DFT results

Task: estimate the r2SCAN with HSE06 band edges result for the point defect W_{Lu} in Lu6WO12 [R-3, No. 148] (in the growth that favours it most) (remark: further charges may be stable).
Answer: ΔEf(q = +3) with the Fermi energy at the VBM -7.90 eV, ΔEf(q = +2) with the Fermi energy at the VBM -4.83 eV and ΔEf(q = +1) with the Fermi energy at the VBM -1.46 eV

Q: What does r2SCAN with HSE06 band edges give for the point defect Mn_{In} in zinc-blende InN (in equilibrium with the phases into which the crystal would decompose) (remark: further charges may be stable)?
A: The ΔEf(q = +2) with the Fermi energy at the VBM is -0.44 eV.

Task: estimate the r2SCAN with HSE06 band edges result for V on Hf's site in cotunnite HfO2 [Pnma] (in the growth that favours it most).
Answer: ΔEf(q = +1) with the Fermi energy at the VBM -0.14 eV, ΔEf(q = 0) with the Fermi energy at the VBM 1.53 eV, ΔEf(q = -1) with the Fermi energy at the VBM 3.87 eV and ΔEf(q = -2) with the Fermi energy at the VBM 8.20 eV

Q: What does r2SCAN with HSE06 band edges give for the point defect Ga_{N} in ordered Sc0.125Ga0.875N [Cm, No. 8] (site 2a at 0.69 0 0.0, in the growth that favours it most) (remark: further charges may be stable)?
A: The ΔEf(q = +4) with the Fermi energy at the VBM is -1.39 eV, the ΔEf(q = +3) with the Fermi energy at the VBM is 0.28 eV and the ΔEf(q = +2) with the Fermi energy at the VBM is 1.04 eV.